DFT results

crystal; symmetry; case; theory; remark; result
rhombohedral LaNiO3; R-3c; +1.5% biaxial strain in the (0001) plane; BLYP; -; electronic density of states near the Fermi level (within about 0.2 eV) 0.381 states/eV per atom
monoclinic C3Cr2V2; C2/m; +1.5% biaxial strain in the (001) plane; WC; -; electronic density of states near the Fermi level (within about 0.2 eV) 0.677 states/eV per atom
tetragonal Ag4Ge3Sr; P4/mmm; on the lattice of SrZn4Ge3; r²SCAN; -; electronic density of states near the Fermi level (within about 0.2 eV) 0.340 states/eV per atom
orthorhombic CuNiPdSn; Pmmm; +2.4% shear strain between [001] and [010]; optB86b-vdW; -; "electronic density of states near the Fermi level (within about 0.2 eV) 0.440 states/eV per atom; Fermi-surface average of vF 5.802 10⁵ m/s; E_strained − E_unstrained 1.282 meV/atom; shear component of the stress tensor 1.262 GPa"
monoclinic CrRu2; C2/m; -2.4% biaxial strain in the (001) plane; BLYP; -; electronic density of states near the Fermi level (within about 0.2 eV) 1.036 states/eV per atom
monoclinic PdTaTe4; Cm; on the lattice of VPdTe4; rev-vdW-DF2; -; electronic density of states near the Fermi level (within about 0.2 eV) 0.502 states/eV per atom
orthorhombic CoGePtSi; Pmc2_1; +5.4% shear strain between [001] and [100]; GGA-PBEsol; -; "electronic density of states near the Fermi level (within about 0.2 eV) 0.249 states/eV per atom; E_strained − E_unstrained 14.14 meV/atom; shear component of the stress tensor 6.091 GPa"
monoclinic AlCu4Li; C2/m; -; HISS; doubtful: it relaxed to a cell whose proportions differ from the given one's by over 8%; electronic density of states near the Fermi level (within about 0.2 eV) 0.224 states/eV per atom
tetragonal Ru5Si4Zr; P4/mmm; +1.12% shear strain between [001] and [100]; GGA-PBEsol; -; "electronic density of states near the Fermi level (within about 0.2 eV) 0.395 states/eV per atom; E_strained − E_unstrained 0.126 meV/atom; shear component of the stress tensor 0.376 GPa"
tetragonal Mo2RuTi2; I4/mmm; +2.4% uniaxial strain along [100]; HSE; -; electronic density of states near the Fermi level (within about 0.2 eV) 0.376 states/eV per atom
trigonal N3TiVZr; P3m1; -3% biaxial strain in the (11-20) plane; DFT-LDA; -; "electronic density of states near the Fermi level (within about 0.2 eV) 0.498 states/eV per atom; E_strained − E_unstrained 33.84 meV/atom; average in-plane stress (tensile positive) -19.11 GPa"
orthorhombic AgAu3; Pmm2; -; PBEsol+SOC; doubtful; electronic density of states near the Fermi level (within about 0.2 eV) 0.333 states/eV per atom
trigonal Ge3Pt2; P-3m1; -; HSE; -; electronic density of states near the Fermi level (within about 0.2 eV) 0.359 states/eV per atom
V5Te2; I4/mmm; on the lattice of V5Se2; r²SCAN+D3(BJ); -; electronic density of states near the Fermi level (within about 0.2 eV) 0.841 states/eV per atom
trigonal Bi2H2STe; P-3m1; -; GGA-PBEsol; -; electronic density of states near the Fermi level (within about 0.2 eV) 0.094 states/eV per atom
tetragonal BCCr4; I422; -; LDA (VWN); -; electronic density of states near the Fermi level (within about 0.2 eV) 0.865 states/eV per atom
monoclinic BiSe4V; C2/m; on the lattice of BiTaSe4; DFT-LDA; -; "electronic density of states near the Fermi level (within about 0.2 eV) 0.691 states/eV per atom; spin polarization near EF 51.09 %; maximum site-projected spin moment 0.589 μB"
V5Ge; Cmmm; +1.5% biaxial strain in the (100) plane, other dimensions held; r²SCAN; -; "electronic density of states near the Fermi level (within about 0.2 eV) 0.863 states/eV per atom; E_strained − E_unstrained 7.595 meV/atom; average in-plane stress (tensile positive) 6.073 GPa"
tetragonal FeNi6Pd; P4/mmm; -; GGA-PBEsol; -; "electronic density of states near the Fermi level (within about 0.2 eV) 1.244 states/eV per atom; spin polarization near EF -68.73 %; maximum site-projected spin moment 2.799 μB; magnetocrystalline anisotropy energy (MAE, easy axis positive) -0.040 meV/atom; magnetocrystalline anisotropy constant K (K > 0 for an easy axis) -0.581 MJ/m³; orbital magnetic moment of the most magnetic element 0.050 μB"
orthorhombic MoNb; Imm2; -; PBEsol+SOC; -; electronic density of states near the Fermi level (within about 0.2 eV) 0.630 states/eV per atom
orthorhombic Nb4Ta5; Fmmm; -0.75% uniaxial strain along [010]; optB88-vdW; -; electronic density of states near the Fermi level (within about 0.2 eV) 1.429 states/eV per atom
Mg2Y3Sn; P-3m1; -; HSE; -; electronic density of states near the Fermi level (within about 0.2 eV) 0.459 states/eV per atom
rhombohedral CrMn2O6Zn; R3; -0.75% biaxial strain in the (0001) plane; r²SCAN; doubtful: the cell's symmetry or starting geometry may have kept it from a lower structure; "electronic density of states near the Fermi level (within about 0.2 eV) 0.209 states/eV per atom; spin polarization near EF 100 %"
trigonal Ge2HgS2Te; P-3m1; at 4.5 GPa; LDA (VWN); -; electronic density of states near the Fermi level (within about 0.2 eV) 0.215 states/eV per atom